Calculated properties

rVV10 gives a sheet of VSn3S3Se5 (Pm) (1 layer) a formation energy of -0.3 eV per atom.
HSE06 predicts that Au substituting for Ge in chalcopyrite CdGeP2 (I-42d) (1 in 10) (remark: doubtful: it includes the strain energy of another functional's geometry) has a substitution energy of 2.8 eV.
r²SCAN gives Hf2Ti3CN4 (I4mm) a lattice constant a of 3.101 Å and a lattice constant c of 22.00 Å.
WC predicts that Bi₂InY (P4/mmm, #123) has a density of states within about 0.2 eV of the Fermi level of 0.546 states/eV per atom and a mean Fermi velocity of 6.729 10⁵ m/s.
r²SCAN predicts that AsRhTe (P2₁3, #198) has a calculated band gap of 0.7 eV.
vdW-DF gives a Zn substitutional on Al (Zn_Al) in Al₂Au₅ (P-1, #2) (on 1 of 8 sublattice sites) a density of states within about 0.4 eV of the Fermi level of 0.281 states/eV per atom.
PBEsol predicts that a Ga substitutional on Cr (Ga_Cr) in rock-salt chromium nitride (on 1 of 16 sublattice sites) (remark: not the ground state) has a density of states within about 0.4 eV of the Fermi level of 0.914 states/eV per atom, a spin polarisation near the Fermi level of 51.92 % and a largest spin moment on one atom of 1.817 μB.
BEEF-vdW predicts that a neutral missing Pt atom (v_Pt) in Pt₂RhZn (Cmmm, #65) (32-atom supercell, referenced to the pure elements) (remark: doubtful: it includes the strain energy of another functional's geometry) has a formation energy of 1.4 eV.
HISS gives Mo2GaC MAX phase (P63/mmc) a density of states within about 0.4 eV of the Fermi level of 0.413 states/eV per atom.
HSEsol gives the (110) surface of MgY3Pd2CuAl2 (Amm2) (5.7 Å film) a density of states within about 0.2 eV of the Fermi level of 0.498 states/eV per atom.
HSE06 gives the (001) surface of NiBi2O6 (P42/mnm) (19.5 Å film) (remark: doubtful: it includes the strain energy of another functional's geometry) a surface energy of 1.5 J/m².
PBEsol gives the arsenopyrite-type AsFeTe (010) surface (slab thickness = 6.0 Å) an electron affinity of 4.9 eV.